Simulation summary

Formula; Symmetry; Case; Theory; Remark; Result
FeBi2F8; C2/m; (100) surface, 9.3 Å film; DFT-PBEsol; -; surface energy 0.78 J/m²
AlSe; Cmcm; -; r²SCAN+D3(BJ); -; "lattice constant a 3.741 Å; lattice constant b 6.475 Å; lattice constant c 16.45 Å; density 3.533 g/cm³; mean distance to the nearest neighbour 2.441 Å; mean distance from Al to its 4 nearest neighbours 2.474 Å"
tetragonal strontium hafnate; I4/mcm, tetragonal; Ti-for-Sr substitution, 1 in 8; vdW-DF-C09; doubtful: it includes the strain energy of another functional's geometry; substitution energy 4.66 eV
tetragonal Zn4Rh2Y; P4_2/mnm, tetragonal; (100)-oriented surface, 3.7 Å film; BEEF-vdW; doubtful: it includes the strain energy of another functional's geometry; surface energy 1.23 J/m²
hexagonal Nb5Si4; P6_3/mcm, hexagonal; Ge-for-Si substitution (8-fold site), 1 in 16; DFT-PBEsol; -; substitution energy 0.63 eV
rhombohedral Zn2HgS3; R3, rhombohedral; neutral Hg monovacancy (site 1 of 2), 24-atom cell; WC; -; "computed widest gap near the Fermi level 1.159 eV; computed gap between filled and empty levels 0.000 eV"
hexagonal Au2CuMg3Ba3; P-62m, hexagonal; -; PET-OMAD-S (machine-learned potential); -; volume 28.0 Å³ per atom
ZnSnTe2; -; neutral Te monovacancy (next to 3 Zn) in a sheet, 36-atom cell; HISS; doubtful; ionization potential 4.95 eV
LaMg2As2; -; (10-11) film, about 10 Å thick (on the ordered crystal's own axes), with P for the outermost As; r²SCAN-L; -; work function 4.27 eV
rhombohedral Al2ZnPd4La; R-3m, rhombohedral; In-for-Zn substitution, 1 in 4; DFT (r2SCAN); -; "lattice constant a 4.293 Å; lattice constant c 26.86 Å; mean distance from the doped site to its 8 nearest neighbours 2.676 Å; change in volume per atom 1.636 %"
tetragonal Sc4AsSe4; I4/m, tetragonal; -; DFT-PBEsol; -; energy of formation -1.62 eV per atom
Zr2MoCu; P4/mmm; (110) surface, 4.7 Å film; DFT-PBEsol; -; density of states within about 0.2 eV of the Fermi level 0.843 states/eV per atom
orthorhombic RuMgO4; Pnc2, orthorhombic; neutral Ru on the Mg site, 24-atom cell, from the pure elements; hybrid DFT (HSE06); doubtful: it includes the strain energy of another functional's geometry; defect formation energy 1.84 eV
PdAu2Zn2; R-3m; (10-11) surface, 10.8 Å film; DFT-PBEsol; -; work function 4.27 eV
tetragonal NpTh3O4Se4; I4mm, tetragonal; -; MACE-MPA-0 (machine-learned potential); -; energy of formation -2.79 eV per atom
cubic MnCrV2; Fm-3m, cubic; (110)-oriented surface, 4.0 Å film; hybrid DFT (HSE06); -; work function 4.58 eV
tetragonal Ir2NdGe2; P4/nmm, tetragonal; (100)-oriented surface, 4.2 Å film; DFT-PBEsol; -; surface energy 1.00 J/m²
Ba4Cu3; C2/m; -; PBEsol+D3(BJ); -; computed band gap 0.00 eV
SrBe2N2; I4/mcm; (101) surface, 8.9 Å film; optB86b-vdW; -; ionization potential 3.91 eV
tetragonal Mo5Ta4; I4/mmm, tetragonal; (110)-oriented surface, 20.3 Å film; EAM (force field); -; surface energy 2.20 J/m²
trigonal Y2BaS3; P-3m1, trigonal; Sc-for-Y substitution, 1 in 8; DFT (r2SCAN); -; substitution energy 0.61 eV
hcp barium; P6_3/mmc, hexagonal; (0001)-oriented surface, 14.2 Å film; DFT (r2SCAN); -; density of states within about 0.2 eV of the Fermi level 1.807 states/eV per atom
monoclinic Ag3Br3Cl2; Cm, monoclinic; -; r²SCAN+rVV10; -; density of states within about 0.4 eV of the Fermi level 0.426 states/eV per atom
rhombohedral Eu2PBr; R-3m, rhombohedral; (10-10)-oriented surface, 7.3 Å film; HSEsol; -; net moment 3.50 μB per atom
rhombohedral Cu2Ag3; R-3m, rhombohedral; Pb-for-Ag substitution (next to 12 Ag), 1 in 21; MACE-MPA-0 (machine-learned potential); -; substitution energy 0.50 eV
KLaZrSnO6; I-4; -; DFT-PBEsol; -; volume 13.4 Å³ per atom
In2Sr2O5; -; (100) film, about 14 Å thick (on the ordered crystal's own axes); hybrid DFT (HSE06); -; ionization potential 4.65 eV
tetragonal ordered Sc2Te0.75S0.25; I4mm, tetragonal; -; DFT-PBEsol; -; energy of formation -0.82 eV per atom
rhombohedral Co7RuTa3Ti; R3m, rhombohedral; Cu-for-Ru substitution, 1 in 4; DFT (r2SCAN); doubtful; net spin moment of the cell 41.01 μB
Y3Rh2NiIn3; P-62m; (10-10) surface, 6.4 Å film; HISS; -; computed band gap 0.00 eV
monoclinic Ni2Hf3Si4; C2/m, monoclinic; Al-for-Si substitution (3-fold site), 1 in 12; DFT (r2SCAN); -; "lattice constant a 9.609 Å; lattice constant b 3.922 Å; lattice constant c 7.579 Å; mean distance from the doped site to its 3 nearest neighbours 2.380 Å; change in volume per atom 0.948 %"
rhombohedral Cu2AgNi; R3m, rhombohedral; (11-20)-oriented surface, 3.9 Å film; DFT-PBEsol; -; "density of states within about 0.2 eV of the Fermi level 0.633 states/eV per atom; largest spin moment on one atom 0.627 μB"